DFT results

According to r2SCAN+rVV10 with HSE06 band edges, Ta (110)/AgCu2PS4 (110) (remark: this method failed a lab check: a barrier's change between two metals on one substrate) has an n-SBH of 1.81 eV and a p-SBH of 0.69 eV.
According to r2SCAN with HSE06 band edges, the NbH2/AlN (000-1) interface (remark: this method failed its lab check) has an n-SBH of 3.65 eV and a p-SBH of 1.96 eV.
At the r2SCAN with hybrid band edges level, ML MoS2 with an a-La0.7Si0.3O1.65 overlayer (remark: a learned potential made the glass; this method failed its lab check) shows a conduction band offset (CBO, La0.7Si0.3O1.65 relative to MoS2) of 3.73 eV and a valence band offset (VBO, hole barrier) of 0.213 eV.
According to r2SCAN with HSE06 band edges, Al on BP(110) (remark: this method failed a lab check: a barrier's change between two contacts on one III–V crystal; this method failed a lab check: a barrier's change between two nitrides or other such compounds on Si or Ge) has an n-SBH of 1.50 eV and a p-SBH of 0.45 eV.
At the r2SCAN+rVV10 with HSE06 band edges level, NiSi (111)/KAgO (110) (remark: this method failed a lab check: a barrier's change between two metals on one substrate) shows an n-SBH of 0.61 eV and a p-SBH of 2.35 eV.
According to r2SCAN+rVV10 with HSE06 band edges, P-3m1 NiTe2(0001) on F-43m BAs(110) (remark: this method failed a lab check: a barrier's change between two metals on one substrate) has an n-SBH of 1.31 eV and a p-SBH of 0.44 eV.
According to r2SCAN with HSE06 band edges, the HfPd3/AlGaAs2 (001) interface (remark: this method failed its lab check) has an n-SBH of 1.01 eV and a p-SBH of 0.73 eV.
According to r2SCAN with HSE06 band edges, the ZrN/AlGaN2 (000-1) interface (remark: this method failed its lab check) has an n-SBH of 2.32 eV and a p-SBH of 1.86 eV.